First-principles data

Calculations on Y on La's site next to Y on La's site in hexagonal La2O3 (P-3m1) (charge -1, spin 1/2, about C1 symmetry) with r²SCAN on HSE06 geometries (remark: the defect's images may have set the spin's place) yield an integrated spin density summed over all La sites of 0.50 electrons, an integrated spin density summed over all O sites of 0.46 electrons and an integrated spin density summed over all Y sites of 0.04 electrons.

Calculations on La on Zr's site next to La on Zr's site in ZrSiO4 (I41/amd) (charge +2, spin 2, about C2 symmetry) with PBEsol on HSE06 geometries (remark: the defect's images may have set the spin's place) yield an integrated spin density summed over all La sites of 0.03 electrons, an integrated spin density summed over all O sites of 4.07 electrons, an integrated spin density summed over all Si sites of -0.04 electrons and an integrated spin density summed over all Zr sites of -0.07 electrons.